Computed values

Calculations on a N–vacancy defect pair (N$_{i}$–V$_{Ta}$) in tantalum trialuminide (Al$_{3}$Ta) (I4/mmm, tetragonal) (D022 structure) with PBEsol + defect scattering theory (remark: not checked against measurements; only the initial slope, as a whole at.% may add far less; spin-orbit coupling would change it) yield an orientationally averaged specific residual resistivity (dilute limit) of 107 μΩ cm per at.%.

Calculations on an O–vacancy defect pair (O$_{i}$–V$_{Al}$) in Al$_{3}$Ni (Pnma, orthorhombic) (vacancy on the 4c Al site) with RPBE + defect scattering theory (remark: not checked against measurements) yield an orientationally averaged specific residual resistivity (dilute limit) of 44.2 μΩ cm per at.%.

With r2SCAN + defect scattering theory, we obtain for a N–vacancy defect pair (N$_{i}$–V$_{Al}$) in Al$_{2}$Y (Fd$\bar{3}$m, cubic) (remark: not checked against measurements) a specific residual resistivity (dilute limit) of 54.7 μΩ cm per at.%.

With PBEsol + defect scattering theory, we obtain for C on Si's site near Si on Hf's site in dihafnium silicide (Hf$_{2}$Si) (I4/mcm, tetragonal) (remark: not checked against measurements) an orientationally averaged specific residual resistivity (dilute limit) of 40.5 μΩ cm per at.%.

With RPBE + defect scattering theory, we obtain for Cl at a vacancy of Al near Al on Zr's site in ZrAl (Cmcm) (remark: not checked against measurements; may depend on the cell's size) an orientationally averaged specific residual resistivity (dilute limit) of 57.5 μΩ cm per at.%.

Calculations on P on Si's site near Si on Ti's site in titanium disilicide (TiSi$_{2}$) (Fddd, orthorhombic) (with a the shortest axis and c the longest) with RPBE + defect scattering theory (remark: not checked against measurements; another form has nearly the same energy) yield an orientationally averaged specific residual resistivity (dilute limit) of 26.3 μΩ cm per at.%.